## ScN (scandium nitride) (No. 225), in shear on (001) along [110], other stresses relaxed
r²SCAN results
minimum phonon frequency over q-points commensurate with a small supercell at a shear strain of 14% (excluding acoustic modes at Γ, imaginary given as negative): 4.99 THz
minimum phonon frequency over q-points commensurate with a small supercell at a shear strain of 17.5% (excluding acoustic modes at Γ, imaginary given as negative): 3.00 THz

## Nb_6 cluster on 1L-WSe2, lowest form found, unreacted with the surface
r²SCAN+rVV10 results
remark: this method missed its lab check; the intact adatom is only metastable
average adatom–adatom binding energy per atom of the cluster, isolated-adatom reference (positive = attractive): 2.58 eV

## cristobalite-like germanium diselenide (No. 122), point defect Ta_i
HSE results
remark: a lower state may be missing; spin-orbit coupling matters here, and is left out; less sure for a partly filled d or f shell; a charge may not be stable; the host's gap may be too narrow; this method missed its lab check
(3+/2+) CTL above the VBM: 0.29 eV
(3+/2+) CTL below the CBM: 2.16 eV
(2+/1+) CTL above the VBM: 1.11 eV
(2+/1+) CTL below the CBM: 1.34 eV
(1+/0) CTL above the VBM: 1.32 eV
(1+/0) CTL below the CBM: 1.13 eV

## pristine rutile GeO2(110), etch step *OH + *OH → *O + H2O(g) (H2O forming from OH and a neighbouring OH; once the site has reacted with 2 HCl), 1.07 nm² cell
transition-state theory on r²SCAN+rVV10 results
remark: not checked against measurements; sensitive to the slab's thickness; the initial surface may have a lower form; the products lie above the transition state
log10 rate constant for passage through the transition state (s⁻¹, T = 25 °C): -22.8
log10 rate constant for passage through the transition state (s⁻¹, T = 250 °C): -7.2
log10 rate constant for passage through the transition state (s⁻¹, T = 600 °C): 1.2

## interstitial O in non-crystalline In2O3, mean over sites
HSE06 + transition-state theory with r²SCAN prefactors results
remark: a learned potential made the glass; not checked against measurements; it may sooner change its charge at most sites; a lower hop is often missed
lg of the lowest-barrier O-O bond exchange rate to another O pair in s⁻¹, charge 0, at 100 °C: -5.2
lg of the lowest-barrier O-O bond exchange rate to another O pair in s⁻¹, charge 0, at 250 °C: 0.0
lg of the lowest-barrier O-O bond exchange rate to another O pair in s⁻¹, charge 0, at 400 °C: 2.9

## surface reaction Hf(NH)Br3(a) → Hf(NH)Br2(a) + Br(a) over HfN(100)
non-spin-polarized r²SCAN+rVV10//rev-vdW-DF2 results
remark: the same calculation in rev-vdW-DF2 missed its lab check; these minima needn't be the lowest
E_a,fwd (from the adjacent pre-TS minimum): 0.754 eV
barrier of the reverse reaction from the nearest minimum on the product side of the transition state: 0.071 eV

## chromium at the Σ13 (510)[001] symmetric tilt boundary of body-centered cubic Mo, one solute atom per 0.76 nm²
RPBE results
remark: only its sign in r2SCAN was checked against measurements
Rice-Wang strengthening energy per solute atom (positive = strengthening, negative = embrittling), solute left at its as-cleaved site: 0.09 eV

## CaF2 (calcium fluoride) (No. 225), point defect Si_i, in the lowest form on its migration path
HSE results
remark: a rival form or path lies close; not checked against measurements
V_rel (q = 0): 33.8 Å3

## oxygen-vacancy–fluorine complex near the interface of an amorphous HfO2 film on amorphous Al2O3, 5.5 Å into the amorphous HfO2 from interface 1
HISS results
remark: one site in one model; includes a wider rearrangement of the stack; not checked against measurements
E_bind of F (isolated-atom reference, positive = stable against loss of the atom), same charge +1 with and without the atom: 7.26 eV
binding energy of F relative to a free F atom (positive if bound), Fermi level at the CBM of amorphous HfO2: 5.73 eV

## one Br atom on free-standing graphene with a four-atom hole (one C and its three neighbours) whose 6 rim atoms each carry one H
r²SCAN+rVV10 results
remark: barely checked against measurements
E_ads at the preferred site (vs. isolated atom, > 0 if bound): 1.33 eV
formation energy at the deepest site with ½ Br2 as reference: -0.17 eV
ΔE vs a pristine-sheet adatom (deepest site): -0.59 eV

## HF + Si(NH2)3(NHSiF3) reaction yielding SiF4 + Si(NH2)4 in water, undissociated molecules at 1 mol/L in pure water, no explicit solvent
ωB97M-V/SMD//B3LYP-D4 results
remark: checked against only a few measurements; the continuum hydrates HF too weakly
ΔG_rxn at 25 °C: -30.4 kJ/mol
electronic energy change of the reaction: -21.5 kJ/mol

## Mn-doped InGaZnO4 (R3m, 11.1% of Ga sites substituted, 1.4×10²¹ cm⁻³), crystal with Ga and Zn in separate layers, periodic array of neutral dopants, at the undoped r2SCAN lattice, no spin-orbit coupling
LAK on r²SCAN geometries results
remark: not checked against measurements
dopant-induced CB edge shift (host-core reference): 0.097 eV
spectral weight retained by the conduction band edge: 97 %
Mn contribution to the conduction band minimum: 1.9 %
energy of the minority-spin conduction band edge relative to the majority-spin edge: 0.029 eV

## wurtzite aluminum nitride, Zr_Al-Zr_Al, charge +1, spin 1/2, about Cs symmetry, nucleus: Zr with 4 N at 2.04 to 2.09 Å, part of the defect and with the most spin, mean of 2 alike
DD-PBE0 on HSE06 geometries results
remark: hardly checked against measurements for such a metal; the orbital term is left out, and may be large; the isotropic part lacks core polarization
axial hyperfine parameter b of ⁹¹Zr (defined by A∥ = a + 2b): -25.6 MHz

## an antiparallel bilayer of CdCl2 on ZrSe2 sliding from AbC AcB to AbC BaC stacking, sites lettered from the bottom, anions in capitals, strained to a common lattice
optB86b-vdW results
remark: not checked against measurements
in-plane lattice parameter a: 3.782 angstrom
change in the electrostatic potential step (top vacuum minus bottom vacuum): -35.1 mV
2D ferroelectric polarization (half the magnitude of the out-of-plane dipole change per area on switching): 0.155 pC/m

## β-Si3N4(0001) termination carrying 6.0 NH2 + 6.0 NH per nm², C atom (in a molecule with no bond to the surface; bonded to H, 2 C and Zr; one of 5 alike) of intact adsorbed ZrCp(NMe2)3, coverage 0.67 per nm²
PBEsol ΔSCF on r²SCAN+rVV10 geometries results
remark: its lab check passed, but had no case like this
E_B(C 1s) (adsorbate-free surface E_vac = 0, calibrated to one experimental line): 289.29 eV

## ZrSi2 (Cmcm), O trapped at a vacancy of Zr, O next to 2 Si
r²SCAN results
nearest O–Si separation: 1.68 angstrom
O distance to the closest unrelaxed Si site (occupied sites only): 1.59 angstrom
O displacement from the center of the nearest Zr vacancy: 1.7 angstrom

## reaction Al(Me-amd)I* → AlI* + Me-amd* on NiAl(100), Me-amd: N,N'-dimethylacetamidinate
non-spin-polarized r²SCAN+rVV10//rev-vdW-DF2 results
remark: the same calculation in rev-vdW-DF2 missed its lab check; these minima needn't be the lowest
E_a,fwd (from the adjacent pre-TS minimum): 0.040 eV
barrier of the reverse reaction from the nearest minimum on the product side of the transition state: 1.152 eV

## α-PbO2-type TiO2 with 2 Ga for Ti and 1 Mo for Ti in 16 formula units, lowest arrangement found, stress-free, space group P1
HSE06 on r²SCAN+rVV10 geometries results
remark: not checked against measurements; the α-PbO2-type cell's phonons weren't tested
theoretical electronic band gap: 3.62 eV

## reaction Ti(CH3)2Cp2* + H* → Ti(CH3)2(Cp)* + CpH* on Si/Ti-terminated Ti5Si3(0001)
RPBE//rev-vdW-DF2 results
remark: this method puts whole depositions too far uphill; the program warned about an electronic state
reaction energy for separately adsorbed reactants and products: -0.08 eV

## clean In0.5Ga0.5As(110), Cl atom (in ClH2Si; bonded to Si) of reacted SiH2Cl2 (split into ClH2Si (on As) and Cl (on Ga)), coverage 0.69 per nm²
PBEsol ΔSCF on r²SCAN+rVV10 geometries results
remark: its lab check passed, but had no case like this; the alloy is an ordered stand-in; other products may be lower
E_B(Cl 2p3/2) (adsorbate-free surface E_vac = 0, calibrated to one experimental line): 204.75 eV

## monoclinic gallium(III) oxide, N_O-Vac_Ga, on the Ga site with 4 O neighbours at a mean 1.84 Å and the O site with 3 Ga neighbours at a mean 1.91 Å, net spin 1 μB at charge +3 and 0 μB at charge +2, in a metastable form at charge +2
r²SCAN results
remark: one charge is never the lowest (negative U); the same atoms are lower as another defect; it has rearranged away from the named sites
mass-weighted displacement ΔQ between charge states +3 and +2: 3.95 amu^½ Å
max. atomic displacement, +3/+2: 0.50 angstrom

## gas-phase oxidative addition Rh(C2H4)Cp + GeH4 → RhH(C2H4)(GeH3)Cp
ωB97X-D3(BJ) results
product Ge-H distance for the bond that was broken: 2.28 angstrom
Mayer bond order of the broken Ge-H bond in the product: 0.14
Rh–Ge internuclear separation for the product's new bond: 2.38 angstrom
Rh–Ge Mayer bond order in the product (new bond): 0.84
Rh–H internuclear separation for the product's new bond: 1.55 angstrom
Rh–H Mayer bond order in the product (new bond): 0.77

## clean C54-TiSi2(001), O atom (bonded to S, and to Ti of the surface) of intact adsorbed SO2, coverage 0.64 per nm²
r²SCAN ΔSCF on r²SCAN+rVV10 geometries results
remark: not checked against measurements; the thin slab distorts; the surface is metastable, as it has a lower form; at best metastable, as a reacted form is lower
O 1s binding energy shift relative to O bonded to S in gas-phase SO2 (work function of the adsorbate-free surface added): -4.53 eV
O 1s BE shift, initial-state part (adsorbate-free surface WF added, reference: O bonded to S in gas-phase SO2): -1.05 eV
electronic relaxation part of the work-function-corrected oxygen 1s XPS shift vs. O attached to S in SO2 vapour (Φ of the adsorbate-free surface added): -3.48 eV

## parallel bilayer of GaSe-type AlSe on SnS2 in AbC BccB stacking, sites lettered from the bottom, anions in capitals, strained to a common lattice
HSE06-D3(BJ) on r²SCAN+rVV10 geometries results
remark: not checked against measurements; sensitive to the layer spacing, which this method didn't relax
energy relative to AbC AbbA stacking: 2.42 meV per unit cell